DFT results

* CaIrGaSn [Cmc2<sub>1</sub>]: PET-OMAD-S (machine-learned potential) mean atomic volume 20.1 Å^3/atom
* Gd<sub>2</sub>Au<sub>2</sub>Sn [P4/mbm]: PBEsol mean atomic volume 23.3 Å^3/atom
* Co<sub>2</sub>Pd<sub>2</sub>Ni [I4mm]: PBEsol mean atomic volume 12.2 Å^3/atom
* Nb<sub>3</sub>MoAl<sub>4</sub> [I4mm]: r2SCAN mean atomic volume 16.7 Å^3/atom
* Y<sub>6</sub>P<sub>2</sub>Sb<sub>3</sub>As [Cm]: PBEsol mean atomic volume 25.4 Å^3/atom
* ordered Cd<sub>0.5</sub>Zn<sub>0.5</sub>S [I-42d]: r2SCAN mean atomic volume 22.3 Å^3/atom
* Ti<sub>6</sub>P<sub>2</sub>O [C2/m]: MACE-MPA-0 (machine-learned potential) mean atomic volume 13.7 Å^3/atom
* CuAgIn<sub>12</sub>Bi<sub>2</sub> [I4/mmm]: HSE06 mean atomic volume 25.8 Å^3/atom